{"formula": "tin", "sg": "Fm-3m, #225", "xc": "r2SCAN", "ωp [eV]": 11.27, "rms electron group velocity at EF [×10⁵ m/s]": 16.2, "bulk resistivity × electron mean free path [×10⁻¹⁶ Ω m²]": 6.40}
{"formula": "HfPd14Cu", "sg": "P4/mmm, #123", "xc": "r2SCAN", "ωp [eV]": 4.47, "rms electron group velocity at EF [×10⁵ m/s]": 3.54, "bulk resistivity × electron mean free path [×10⁻¹⁶ Ω m²]": 10.4, "minimum plasma frequency [eV]": 3.89, "Drude plasma energy (maximum over directions) [eV]": 4.74, "resistivity scaling figure of merit ρλ for the best axis [×10⁻¹⁶ Ω m²]": 9.64}
{"formula": "ErMn12", "sg": "I-4m2", "xc": "r2SCAN", "ωp [eV]": 1.24, "rms electron group velocity at EF [×10⁵ m/s]": 1.76, "bulk resistivity × electron mean free path [×10⁻¹⁶ Ω m²]": 60.4, "minimum plasma frequency [eV]": 0.80, "Drude plasma energy (maximum over directions) [eV]": 1.82, "resistivity scaling figure of merit ρλ for the best axis [×10⁻¹⁶ Ω m²]": 28.4}
{"formula": "Hf3RuIr2", "sg": "Cmmm, #65", "xc": "r2SCAN", "ωp [eV]": 5.32, "rms electron group velocity at EF [×10⁵ m/s]": 5.65, "bulk resistivity × electron mean free path [×10⁻¹⁶ Ω m²]": 10.4, "minimum plasma frequency [eV]": 4.01, "Drude plasma energy (maximum over directions) [eV]": 5.89, "resistivity scaling figure of merit ρλ for the best axis [×10⁻¹⁶ Ω m²]": 8.61}
{"formula": "Y2PdGeSi", "sg": "C2/m, #12", "xc": "r2SCAN", "ωp [eV]": 2.66, "rms electron group velocity at EF [×10⁵ m/s]": 3.92, "bulk resistivity × electron mean free path [×10⁻¹⁶ Ω m²]": 29.3, "minimum plasma frequency [eV]": 2.10, "Drude plasma energy (maximum over directions) [eV]": 2.97, "resistivity scaling figure of merit ρλ for the best axis [×10⁻¹⁶ Ω m²]": 24.0}
{"formula": "Co4Al11", "sg": "P-1, #2", "xc": "r2SCAN", "ωp [eV]": 3.19, "rms electron group velocity at EF [×10⁵ m/s]": 3.96, "bulk resistivity × electron mean free path [×10⁻¹⁶ Ω m²]": 20.8, "minimum plasma frequency [eV]": 2.47, "Drude plasma energy (maximum over directions) [eV]": 3.69, "resistivity scaling figure of merit ρλ for the best axis [×10⁻¹⁶ Ω m²]": 16.0}
{"formula": "Ca2PdCu3P4", "sg": "P-4m2, #115", "xc": "r2SCAN", "ωp [eV]": 4.16, "rms electron group velocity at EF [×10⁵ m/s]": 5.32, "bulk resistivity × electron mean free path [×10⁻¹⁶ Ω m²]": 16.9, "minimum plasma frequency [eV]": 3.32, "Drude plasma energy (maximum over directions) [eV]": 4.53, "resistivity scaling figure of merit ρλ for the best axis [×10⁻¹⁶ Ω m²]": 14.7}
{"formula": "Y3AgAl3Sn2", "sg": "P-62m", "xc": "r2SCAN", "ωp [eV]": 3.48, "rms electron group velocity at EF [×10⁵ m/s]": 5.35, "bulk resistivity × electron mean free path [×10⁻¹⁶ Ω m²]": 22.4, "minimum plasma frequency [eV]": 2.92, "Drude plasma energy (maximum over directions) [eV]": 3.72, "resistivity scaling figure of merit ρλ for the best axis [×10⁻¹⁶ Ω m²]": 19.7}